Simulation summary

Task: estimate the r²SCAN on HSE06 geometries result for a Ge vacancy in tetragonal germania (charge -3, spin 1/2, about C1 symmetry, nucleus: O with 2 Ge at 1.77 to 1.78 Å, 2.79 Å from the atom with the most spin).
Answer: spin density integrated over the atom's Voronoi cell 0.040 electrons

Task: estimate the DD-PBE0 on HSE06 geometries result for the B–Mn complex (B_Si–Mn_i) in silicon (Si) (charge 0, spin 2, about Cs symmetry, nucleus: Mn with 1 B at 2.25 Å and 9 Si at 2.41 to 2.81 Å, part of the defect and with the most spin).
Answer: spin density integrated over the atom's Voronoi cell 3.372 electrons

Q: What does DD-PBE0 on HSE06 geometries give for the vacancy–F complex (V_Si–F_i) in 4H-silicon carbide (4H polytype, charge -1, spin 1, on the hexagonal site of Si, about Cs symmetry, nucleus: Si with 4 C at 1.81 to 1.90 Å, 1.81 Å from the atom with the most spin, mean of 2 alike)?
A: The spin density integrated over the atom's Voronoi cell is 0.006 electrons.

Q: What does DD-PBE0 on HSE06 geometries give for the P–vacancy complex (P_Ge–V_Si) in zinc-blende Si0.5Ge0.5 [F-43m] (an ordered alloy, charge -1, spin 1, about C3v symmetry, nucleus: Ge with 4 Si at 2.40 to 2.41 Å, 4.09 Å from the atom with the most spin, mean of 3 alike) (remark: the ground state is unsure)?
A: The spin density integrated over the atom's Voronoi cell is 0.026 electrons.